| Formula | System | Method | Remark | Result |
|---|---|---|---|---|
| dissociation of gas-phase GeCl3(NCO)⁺ into GeCl2(NCO)⁺ and Cl | - | ωB97M-V//ωB97X-D3(BJ) | not checked against measurements | energy change on dissociation at 0 K 1.18 eV |
| XeF2 adsorbed on amorphous Si3N4 with 4.3 NH2 and 4.3 NH per nm² | coverage 0.86 per nm², reacted: split into Xe (unbound) and 2 × F (on Si), 2 Xe-F bonds opened | HSE06-D3//r²SCAN+rVV10 | not checked against measurements; one small patch, and a learned potential made the glass; the surface is metastable, as it has a lower form; other products may be lower | E_ads for reactive adsorption from the gas phase (negative if exothermic) -5.30 eV |
| single Ru adatom at a densely packed step edge of Rh(100) | - | transition-state theory on r²SCAN+rVV10 with PBEsol's prefactor | this method missed its lab check on barriers; the program warned about an electronic state; functionals disagree on its spin; the slab's magnetism may be an artefact; the prefactor is assumed, and may be tenfold off | per-path rate constant for interlayer exchange down the step at 25 °C 0.00057 s⁻¹; per-path rate constant for interlayer exchange down the step at 100 °C 0.82 s⁻¹; per-path rate constant for interlayer exchange down the step at 250 °C 3200 s⁻¹; per-path rate constant for interlayer exchange down the step at 400 °C 320000 s⁻¹ |
| C54-TiSi2(001)/O (15.3 nm⁻²)/C54-TiSi2(001) junction | listed from the bottom up, close-packed rows parallel, with a the shortest axis and c the longest | LAK + Landauer transport | the same calculation in r2SCAN missed its lab check on sharp joins of pure metals; an idealized interface; a lower structure may exist | specific resistance (resistance × area) 10.3 fΩ m²; average electron reflection coefficient 84.8 %; Landauer conductance divided by cross-sectional area 0.08254 ×10¹⁵ S/m² |
| otherwise H-covered 4H-SiC(11-20) | reaction SiF4(g) → SiF3* + F* (dissociative adsorption; SiF3 goes to the C atom and F to the Si atom) at two bonded surface atoms (bare Si and bare C), 1.07 nm² cell | r²SCAN+rVV10 | - | difference in zero-point energy between the transition state and the adsorbed state 0.01 eV; change in the transition-state energy on including ZPE, versus separated reactants 0.03 eV; zero-point correction to E_ads before reaction 0.02 eV; zero-point correction to ΔE_rxn, from the separated reactants to the product 0.07 eV |
| single gas-phase pair of neutral Rb and Ta atoms | lowest electronic state found, classical scattering by the repulsive part of the potential, by centre-of-mass energy | scalar-relativistic MP2 | not checked against measurements; less sure, as one determinant describes the pair poorly | momentum-transport cross section for collisions at 100 eV 5.09 Å²; momentum-transport cross section for collisions at 300 eV 3.23 Å²; momentum-transport cross section for collisions at 1000 eV 1.81 Å² |
| polar Pca2₁ phase of Hf0.5Zr0.5O2 with 6.25 cat.% Ce | (001) film at +2% biaxial strain, one quasi-random Hf15Zr15Ce2O64 cell | r²SCAN+rVV10 | - | effective number of nearest neighbors of Ce 6.7; average bond length of Ce 2.281 Å; effective number of nearest neighbors of Hf 6.6; average bond length of Hf 2.146 Å; effective number of nearest neighbors of Zr 6.6; average bond length of Zr 2.158 Å |
| SiHMe3 adsorbed on bare α-Al2O3(0001) | coverage 0.73 per nm², intact | r²SCAN+rVV10 | not checked against measurements; at best metastable, as a reacted form is lower in r2SCAN+rVV10 | adsorption energy, negative when adsorption is favourable -0.98 eV |
| reaction Ag(PH3)(g) + e⁻ → Ag⁻(g) + PH3(g) | - | CCSD(T)//ωB97X-D3(BJ) | not checked against measurements | thermochemical threshold at 0 K -1.10 eV |
| uncovered (110) face of molybdenum | band of the C-C stretch of CH3 bonded to C (mixed with the rock of CH3 bonded to C; skeletal bend at S bonded to C and three Mo; one mode per cell) at the reacting site after the step EtSH → SEt* + H* (EtSH dissociates at a bond to H), 1.1 nm² cell | rev-vdW-DF2 | the product may have lower forms | avg. bond length (stretching bonds) 1.515 Å |
| gaseous MoOCl3 | 10 Pa in 100 Pa of N2 | CCSD(T)//PBE0-D3(BJ) | not checked against measurements; a ground state's spin is unsure | log10 of the thermodynamic equilibrium fraction of formula units found as monomers at T = 100 °C -1.1; log10 of the thermodynamic equilibrium fraction of formula units found as monomers at T = 200 °C 0.0; log10 of the thermodynamic equilibrium fraction of formula units found as monomers at T = 300 °C 0.0; log10 of the thermodynamic equilibrium fraction of formula units found as monomers at T = 400 °C 0.0 |
| gaseous Hf(N(SiH3)2)(N(CH3)2)2Cp | - | ωB97X-D3(BJ) | - | net dipole moment 2.62 D |
| Si0.5Ge0.5(100)-(2×1) with H-capped dimers (one H per dimer atom) and adsorbed CHF3 | coverage 0.82 per nm², intact | r²SCAN+rVV10 | one random arrangement of the alloy | E_def(surface) 0.00 eV; adsorbate preparation energy 0.00 eV; adsorbate-slab interaction energy, excluding deformation energies -0.22 eV; nonlocal vdW term of the adsorption energy -0.15 eV; change in zero-point energy upon adsorption 0.01 eV; highest harmonic wavenumber of the adsorbate 3109 cm^-1 |
| H-passivated Si(001)-(2×1) with rebonded SB step edges | reaction SiHCl3(g) + H* → SiHCl2* + HCl(g) (exchange with a surface group; the two bonds swap partners) at a surface Si atom that is rebonded to a step, 4.73 nm² cell | RPBE//r²SCAN+rVV10 | not checked against measurements | activation energy from the adsorbed state 2.12 eV; TS energy vs. separated reactants 2.48 eV; energy barrier of the reverse surface reaction, from adsorbed products 1.34 eV; overall reaction barrier, maximum energy rise from any state to a subsequent state, including product desorption 2.48 eV |
| amorphous In-Ga-Zn oxide (In:Ga:Zn = 2:1:3) | O atom (neighbours Ga at 1.86 Å (which has 4 O), Zn at 2.02 Å (4 O), Zn at 2.04 Å (4 O), In at 2.20 Å (5 O)), defect-free, quenched sample 2 | r2SCAN | not checked against measurements; a learned potential made the glass | initial-state O 1s core-level shift (CLS) from the mean O binding energy in the defect-free film 0.63 eV |
| single gas-phase pair of neutral Mn and Ta atoms | lowest electronic state found, spin-unrestricted | scalar-relativistic Hartree-Fock | unlike r2SCAN's | net number of unpaired spins at a separation of 0.7 Å 0.00 |
| Tl at the Σ7 (321)[-111] symmetric tilt grain boundary in fcc Au | one solute atom per 0.95 nm² | r2SCAN | only its sign was checked against measurements | change in Griffith work of interfacial separation per solute atom (Rice-Wang, negative if embrittling), solute kept at the site where cleavage finds it -0.80 eV; change in ideal work of separation per area, solute remaining where cleavage leaves it -0.13 J m-2 |
| aminated m-HfO2(001) (3.8 μ-NH2 and 3.8 μ-OH per nm²) | reaction aniline → NHPh* + H* (by N-H scission), 1.06 nm² cell, gas at 10 Pa | transition-state theory on ωB97M-V//r²SCAN+rVV10 | r2SCAN+rVV10 missed its lab check on sticking probabilities; the slab has a lower form; with estimated vibrations | common logarithm of the forward reaction rate coefficient (per second, from the adsorbed state) at 250 °C 4.4 |
| amorphous In-Zn oxide (In:Zn = 1:3) | O atom (bonded to 2 In and 2 Zn at 1.96 to 2.31 Å), defect-free, quenched sample 1 | r2SCAN | such values missed their lab check; a learned potential made the glass | oxygen-17 quadrupolar coupling C_Q -1.49 MHz; asymmetry parameter of the nuclear quadrupole interaction 0.41 |
| monoclinic Hf0.5Zr0.5O2, space group P21/c, doped with barium (3.12% of cation sites) and containing 1.56% compensating oxygen vacancies | clamped to the polar phase's (001) plane at -2% biaxial strain, in its own lowest orientation, one quasi-random Zr16Hf15BaO63 cell | r²SCAN+rVV10 | not checked against measurements | smallest pseudocubic lattice constant 4.942 Å; intermediate pseudo-cubic cell parameter 5.167 Å; longest pseudocubic axis 5.353 Å |
| alpha-quartz O2Si | vacancy-hafnium pair (V_O–Hf_Si), charge -1, spin 1/2, about C1 symmetry, nucleus: Si with 3 O at 1.68 Å and 1 Hf at 2.62 Å, 2.62 Å from the atom with the most spin | HSE06 | a lower, rearranged state exists | atomic spin population (Voronoi partitioning) 0.166 electrons; integrated s spin density inside the atomic PAW sphere -0.007 electrons; local p-channel spin population (PAW-sphere projection) 0.016 electrons; d-projected spin magnetization within the atom's PAW sphere 0.017 electrons |
| clean (0001) facet of Ru | reaction MoCl5 → MoCl4* + Cl* at a full inhibitor layer of 3-hexyne (bound by hexyne → C6H9* + ½ H2; 3.2 per nm²), less one molecule per cell,, 1.57 nm² cell, gas at 10 Pa | transition-state theory on r²SCAN+rVV10 | not checked against measurements; an unconfirmed saddle; with estimated vibrations | Arrhenius activation energy for reaction from the adsorbed state (400 °C) 0.59 eV; log10(A / s⁻¹) for the reaction from the adsorbed state at 400 °C 13.2; common logarithm of the forward reaction rate coefficient (per second, from the adsorbed state) at 400 °C 8.8; log10 of the rate constant of the reverse reaction in s⁻¹ at 400 °C 0.1; log10 of the probability of reaction per gas-surface collision at 400 °C 0.0 |
| gas-phase reaction SiEtCl3 → SiCl3 + Et | - | PBE0-D3(BJ) | - | DH_298 (bond dissociation enthalpy) 362.2 kJ/mol; entropy of reaction, ΔS_rxn (T = 298 K, P = 1 bar) 189 J/(mol K) |
| single gas-phase pair of neutral P and V atoms | lowest electronic state found, head-on collision, by centre-of-mass energy | scalar-relativistic r²SCAN | not checked against measurements | r_min(E = 300 eV) 0.688 Å; r_min(E = 1000 eV) 0.4503 Å; r_min(E = 3000 eV) 0.2954 Å |